Calculations on interstitial O near the interface of amorphous HfO2 on amorphous SiO2 (1.0 Å into the amorphous HfO2 from interface 2, bonded to 2 Hf + 1 O at charge +2, bonded to 2 Hf + 1 Si at charge -2) with r²SCAN (remark: one site in one model; one charge is only metastable; the glass itself may hold the carrier; the defect moves or rebonds away from this site; the same calculation in HSE06 missed its lab check) yield an E(+1/0) − E_V, with E_V of amorphous HfO2 of -0.12 eV.

With TASK, we obtain for H interstitial near the amorphous HfO2/amorphous Al2O3 interface (site in a-Al2O3 at 1.1 Å from interface no. 1, bound to 1 O in the +1 state and to 1 Al plus 1 Hf in the -1 state) (remark: one site in one model; a metastable level in HSE06; its depth differs with its charge; the same calculation in HSE06 missed its lab check) an E(+1/0) − E_V, with E_V of amorphous HfO2 of 5.04 eV.